We ran HSE06+BSE on Ba2CuFO2 (space group R-3m) (+2% biaxial strain in the (0001) plane) and found that its binding energy of the first direct exciton is 1.255 eV and its spectral position of the lowest-energy bright exciton is 2.542 eV.
When ordered FrBr0.75I0.25 (space group Cmmm) is calculated with r²SCAN, the ΔEf is -2.0 eV per atom.
When WRuNi2 (space group P4/mmm) is calculated with r²SCAN, the ΔEf is 0.0 eV per atom.
We ran HSE on Ag2SrTe2 (space group P-3m1) and found that its theoretical E_gap is 1.7 eV.
We ran HSE on CaI6RbSb (space group P312) (+0.75% biaxial strain in the (0001) plane) and found that its ε⊥ (normal to the (0001) plane) is -1.128 %.
When CoMoPt2 (space group P4/mmm) is calculated with LDA+SOC, the net magnetic moment μ is 0.5 μ_B/atom.
When Al3PSb2 (space group P3m1) is calculated with SevenNet-l3i5 (machine-learned potential), the mean atomic volume is 27 Å³ per atom.
We ran r²SCAN on AlBiInP (space group P2221) (on the lattice of InAlPSb) (remark: doubtful: the gap is so narrow that the bands may be crossed or inverted) and found that its theoretical E_gap is 0.1 eV.
When rock-salt PbSe (space group Fm-3m) (-3.6% uniaxial strain along [111], other dimensions held) is calculated with GGA-PBEsol (remark: without LO-TO splitting), the ω_max(Γ) is 74 cm⁻¹. In the lab, unstrained PbSe (NaCl type, Fm-3m) shows a zone-centre TO phonon of 44 cm⁻¹ (77 K).
When K2LiYI6 (space group R3) is calculated with r²SCAN, the low-frequency dielectric constant is 11.
We ran MS-PBEl on ordered CdSnS1.5Se0.5 (space group R3m) (on the lattice of Pb2Sn2S3Se) and found that its theoretical E_gap is 0.6 eV.
We ran GGA-PBEsol on HfNi2Cu3 (space group Cmmm) and found that its mean atomic volume is 13 Å³ per atom.
We ran GW (G₀W₀@r²SCAN) on Al2Se2S (space group Cm) (on the lattice of Ga2Se2S) and found that its theoretical direct band gap is 3.643 eV.
We ran GGA-PBEsol on Al2ScSi (space group Cmcm) and found that its theoretical E_gap is 0.0 eV.
We ran r²SCAN on SrCaSn2O6 (space group Pmc21) and found that its mean atomic volume is 13 Å³ per atom.
We ran HSE on HfPd (space group P4/nmm) and found that its theoretical E_gap is 0.0 eV.
We ran GAM on AlGa2N4Y (space group I-4) and found that its orientationally averaged effective hole mass (harmonic average) is 1.841 m₀.
We ran DD-PBE0 on AlBrFI (space group R3m) and found that its theoretical E_gap is 2.3 eV.
When Al3CuFe2 (space group P4/mmm) (+1.5% uniaxial strain along [110], other dimensions held) is calculated with r²SCAN (remark: doubtful: the cells may be in different spin or electronic states, so their differences needn't come from the stated change), the lowest q = 0 optical phonon frequency ν_opt (minus sign if imaginary) is 138.0 cm⁻¹.
We ran SevenNet-0 (machine-learned potential) on N3NbTaV (space group P-6) and found that its stiffness matrix element C44 is 69.74 GPa, its Hill-averaged Poisson ratio is 0.400, its polycrystalline longitudinal elastic wave velocity vl is 5.973 km/s, its isotropic aggregate VS is 2.443 km/s and its elastic Debye temperature θD is 370.6 K.
We ran GGA-PBEsol on silicon carbide (space group P42/mnm) and found that its lowest q = 0 optical phonon frequency ν_opt (minus sign if imaginary) is 139.6 cm⁻¹, its average lattice thermal conductivity at 300 K is 395.9 W/m·K, its phonon thermal conductivity perpendicular to the c-axis at 300 K is 335.2 W/m·K, its κL,c(300 K) is 517.4 W/m·K and its isotopically pure lattice thermal conductivity κ_pure at 300 K, averaged over x, y and z is 432.4 W/m·K. Experimentally, SiC (4H, P63mc) has a thermal conductivity of 345 W/(m K) (single crystal, along c, 300 K, semi-insulating). Experimentally, SiC (6H, P63mc) has a thermal conductivity of 4.9 W/(cm K) (300 K). Experimentally, SiC (hexagonal α, P63mc) has a thermal conductivity of 490 W/(m K) (single crystal, in the basal plane, 298 K).
We ran DFT-LDA on H5K2Sc (space group P4/mmm) and found that its lowest q = 0 optical phonon frequency ν_opt (minus sign if imaginary) is -286.2 cm⁻¹.
We ran GGA-PBEsol on Al2GaNP2 (space group Cm) and found that its mean atomic volume is 16 Å³ per atom.
We ran vdW-DF-cx+SOC on CoCu2Pt6W3 (space group Cmmm) and found that its density of states within about 0.4 eV of the Fermi energy is 0.774 states/eV per atom, its largest single-site spin moment (m_max) is 1.804 μB and its magnitude of the largest atomic orbital magnetic moment is 0.120 μB.
When Pb5C4Ge (space group Cm) is calculated with SG4, the density of states within about 0.2 eV of the Fermi energy is 0.106 states/eV per atom.
We ran AM05 on HgTe2Tl2 (space group P21/m) and found that its density of states within about 0.2 eV of the Fermi energy is 0.442 states/eV per atom.
We ran GGA-PBEsol on Al3Co4Si (space group Im-3m) and found that its density of states within about 0.4 eV of the Fermi energy is 0.520 states/eV per atom, its spin polarisation near the Fermi level is 27.47 %, its polycrystalline shear modulus in the Voigt-Reuss-Hill approximation is 98.38 GPa, its Hill Young's modulus EH is 254.5 GPa, its highest Γ-point phonon frequency of the simulation cell is 413.0 cm⁻¹ and its largest single-site spin moment (m_max) is 0.363 μB.
We ran HSE on AlCuNb4 (space group I422) (remark: without LO-TO splitting) and found that its ω_max(Γ) is 407 cm⁻¹.
We ran HSE03+SOC on BaLa (space group P-3m1) (on the lattice of BaSr) and found that its density of states within about 0.2 eV of the Fermi energy is 1.727 states/eV per atom.
When ordered In0.375Ga0.375Al0.25As (space group R3m) is calculated with r²SCAN, the theoretical E_gap is 0.5 eV.
When sphalerite zinc selenide (+1.5% uniaxial strain along [001]) is calculated with r²SCAN+D3(BJ)-ATM, the low-frequency dielectric constant is 9. When unstrained ZnSe (F-43m) is measured, the static permittivity is 9.1 (clamped).
When double perovskite Ba2O6SbSc (+1.5% biaxial strain in the (001) plane) is calculated with GGA-PBEsol, the lowest q = 0 optical phonon frequency ν_opt (minus sign if imaginary) is 90.89 cm⁻¹, the direction-averaged optical dielectric constant is 4.624, the zero-frequency electronic refractive index (directional average) is 2.150 and the double refraction (ne − no) is 0.006.